Simulation summary

Formula & Case & Theory & Remark & Result \\
\hline
MgO & lead incorporated on the magnesium sublattice, charge 0, atom: Mg with 6 O at 1.95 to 2.13 Å, 4.3 Å from the defect & r2SCAN ΔSCF & such values missed their lab check, which had only other elements; the frozen core may make Mg's shifts 10 to 20% too large & Mg 2p XPS chemical shift relative to the defect-free host -0.37 eV; initial-state component of the magnesium 2p XPS chemical shift, referenced to the defect-free host -0.29 eV; core-hole screening component of the magnesium 2p XPS chemical shift vs. the defect-free crystal -0.08 eV \\
4H-SiC & oxygen interstitial defect adjacent to magnesium incorporated on the silicon sublattice, 4H polytype, charge -2, on the Si site with 4 C at 1.88 to 1.89 Å and the C site with 4 Si at 1.88 to 1.90 Å, atom: Mg with 1 O at 1.89 Å and 4 C at 2.06 to 2.18 Å, part of the defect & r2SCAN ΔSCF & such values missed their lab check, which had only other elements; the frozen core may make Mg's shifts 10 to 20% too large & ΔE$_B$(Mg 2p) relative to Mg_Si (q = -2) 0.23 eV; initial-state Mg 2p binding-energy shift with respect to the Mg_Si defect with charge -2 0.16 eV; core-hole screening contribution to the Mg 2p binding-energy shift with respect to substitutional Mg_Si with charge -2 0.07 eV \\